DFT results

At the r2SCAN on r2SCAN+rVV10 geometries level, a P atom (in ClP; bonded to Cl, and to 2 O of the surface) of reacted PCl3 (split into ClP (on O) and 2 × Cl (on Zr)) on hydroxylated monoclinic ZrO2(-111), with 4.5 bridging OH per nm² (coverage 0.75 per nm²) (remark: other products may be lower) shows a Bader atomic charge q(P) in the electronic ground state of 1.92 e, an atoms-in-molecules (AIM) charge on P with the core vacancy present and its charge counted of 1.66 e and a screening electrons gained by the adsorbate with the core hole (Bader count, which overstates charge transfer) of 0.71. According to DFT (r2SCAN), a carbon–phosphorus defect pair (CS–PS) in 2H-MoS2 (space group P6_3/mmc, No. 194) (2H polytype, at the measured lattice, charge -1, atom: P with 1 C at 2.10 Å and 3 Mo at 2.43 Å, part of the defect) has a ground-state q_Bader(P) of -0.18 e.